Within r²SCAN+rVV10, the (001) face of O3 Os1 Sr1 [C2/m, no. 12] (12.3 Å thick) is found to have an ionisation energy of 4.29 eV.
Within HISS, neutral niobium on the palladium site in Al1 Nb1 Pd2 [P4/mmm, no. 123] (32-atom supercell) is found to have an electronic density of states near the Fermi level (within about 0.4 eV) of 0.475 states/eV per atom.
Ni at the Mn position in quadruple perovskite Al$_{4}$Mn$_{3}$YO$_{12}$ (1 in 6) was studied in PBEsol+U (remark: not the ground state), where its total spin moment m<sub>s</sub> of the cell equals 21 μ_B and its maximum local spin moment equals 3.933 μ_B.
Within HISS, the (010) face of O4 Ti1 V1 [P2<sub>1</sub>/m, no. 11] (11.0 Å thick) is found to have a maximum local spin moment of 1.529 μ_B.
Within HSE12, Ga1 Ir1 Rh1 Zn1 [F-43m, no. 216] is found to have a calculated E<sub>g</sub> of 0.00 eV.
Phosphorus on the antimony site in Cs2 Li1 Sb1 [Cmcm, no. 63] (1-in-8 replacement) was studied in r²SCAN, where its lattice parameter along the a axis equals 11.67 angstrom, its lattice parameter b equals 8.715 angstrom, its unit cell dimension c equals 6.747 angstrom, its average bond length at the dopant site (2 nearest neighbors) equals 2.422 angstrom and its change in cell volume per atom equals -2.485 %.
Within OFR2, molybdenum on the tungsten site (15-fold site) in B3 Co1 W3 [Cmcm, no. 63] (1-in-18 replacement) is found to have an electronic density of states near the Fermi level (within about 0.4 eV) of 0.428 states/eV per atom.
Within PET-OMat-S (machine-learned potential), Nb3 S8 Ta1 [R3m, no. 160] (remark: doubtful: it includes the strain energy of another functional's geometry) is found to have a ΔE<sub>mix</sub> vs. R3m TaS<sub>2</sub> and R3m NbS<sub>2</sub> of 1.283 meV atom⁻¹.
Bi substituting for Ti (site 1 of 2) in hexagonal BaTiO3 [P63/mmc] (1 in 6) was studied in rev-vdW-DF2, where its total spin moment m<sub>s</sub> of the cell equals 0.938 μ_B and its maximum local spin moment equals 0.161 μ_B.
Arsenic on the sulfur site (4-fold site) in Bi2 O1 S2 [Cmme, no. 67] (1-in-12 replacement) was studied in r²SCAN+D3(BJ), where its energy of substitution equals 1.83 eV.
Br4 Cl2 Cs1 Li1 Te1 [C2, no. 5] was studied in SevenNet-l3i5+D3(BJ) (machine-learned potential), where its incompressibility equals 14 GPa.
A neutral Lu vacancy in RbLuO2 [P63/mmc] (32-atom cell) was studied in TASK, where its total spin moment m<sub>s</sub> of the cell equals 2.992 μ_B and its maximum local spin moment equals 0.424 μ_B.
Ca2PbBr6 [P-31m] was studied in r²SCAN+rVV10, where its calculated lowest direct bandgap equals 4.150 eV.
Within LDA, PdCuAu6 [I4/mmm] is found to have an electronic density of states near the Fermi level (within about 0.4 eV) of 0.347 states/eV per atom.
Within HSE, the (010) face of LiC<sub>2</sub>HO<sub>2</sub> [P-1, no. 2] (4.7 Å thick) is found to have an E<sub>surf</sub> of 0.27 J/m^2.
K1 Rb1 S1 [Pnma, no. 62] was studied in r²SCAN, where its lattice parameter along the a axis equals 8.245 angstrom, its lattice parameter b equals 5.002 angstrom and its unit cell dimension c equals 9.456 angstrom.
C2 In1 Sn1 Y4 [P-6m2, no. 187] was studied in GGA-PBEsol, where its mean atomic volume equals 22.0 Å3/atom.
Nb2 S4 Se2 W1 [Cm, no. 8] was studied in rVV10, where its mean atomic volume equals 20.4 Å3/atom.
A film, in (100) orientation, of Gd1 O4 V1 (around 7 Å in thickness) was studied in GGA-PBEsol, where its electron affinity (EA) equals 4.21 eV.
Within GGA-PBEsol, lead on the tin site in Ge3 Si4 Sn1 [C2, no. 5] (1-in-6 replacement) is found to have an energy of substitution of 0.80 eV.
Within SevenNet-0 (machine-learned potential), Ga2 Ni5 Sb1 [I4/mmm, no. 139] is found to have an incompressibility of 163 GPa.
Within r²SCAN, Hf4VN4 [I4/m] is found to have a mean atomic volume of 12.1 Å3/atom.
Within HSE, a neutral Si vacancy in Ca2Ir2GeSi [P4mm] (24-atom cell) is found to have an electronic density of states near the Fermi level (within about 0.4 eV) of 0.381 states/eV per atom.
Within GGA-PBEsol, the (100) face of Ag1 As1 Ga2 Se2 [I-4m2, no. 119] (4.0 Å thick) (remark: doubtful: the gap is so narrow that the bands may be crossed or inverted) is found to have a calculated E<sub>g</sub> of 0.08 eV.